First-principles data

formula & system & theory & remark & result \\
\hline
OH-terminated amorphous TiO$_2$ (4.1 OH nm⁻²) & reaction O-H* + MoO2Cl2 → O-MoO2Cl* + HCl at a full inhibitor layer of aniline (bound by aniline + OH* → C6H6N* + H2O; 2.7 per nm²), less one molecule per cell,, cell footprint 1.46 nm² & HSE06-D3(BJ)//r2SCAN+rVV10 & not checked against measurements; one patch of a glass that a learned potential made & transition-state energy (relative to the separated reactants) -0.65 eV; activation barrier (from the adsorbed state) 0.91 eV; shift of the transition-state energy by the inhibitor (inhibited less uninhibited surface, each at its best site) 0.42 eV; reaction energy (from the separated reactants to the adsorbed products) -1.27 eV; reaction energy (from the separated reactants to the separated products) -0.77 eV \\
hydrogenated a-SiCN containing 21 atom % H (Si$_{46}$N$_{32}$C$_{26}$H$_{28}$ supercell) & reaction Si-N + NH3 → Si-NH2 + H-N of one molecule with one Si-N bond, lowest-lying among such bonds considered & r2SCAN+rVV10 & barely checked against measurements; the glass is a bond-switching model; this glass's gap and easiest reactions may be those of defects; probably about 0.2 eV too low, to judge by coupled cluster on molecules; the molecule may have easier ways to react & transition-state energy (relative to the free gas and the empty glass) -0.08 eV \\